Computed values

At the DFT (r2SCAN) level, orthorhombic Sm6Co2Ga (Immm) (remark: 4f moments left out) shows a relative change in magnetic moment per unit volumetric strain, (dM/M)/(dV/V) of 4.09 and an inverse volume compressibility of 49.5 GPa. According to DFT (r2SCAN), cubic YTiAl4 (F-43m) has a relative change in magnetic moment per unit volumetric strain, (dM/M)/(dV/V) of 1.52 and an inverse volume compressibility of 96.0 GPa. According to DFT (r2SCAN), Zr4TiZn3 (P4/mmm) has a relative change in magnetic moment per unit volumetric strain, (dM/M)/(dV/V) of 0.87 and an inverse volume compressibility of 107 GPa. According to DFT (r2SCAN), cubic ScMnRhPt (F-43m) has a relative change in magnetic moment per unit volumetric strain, (dM/M)/(dV/V) of 0.45 and an inverse volume compressibility of 160 GPa.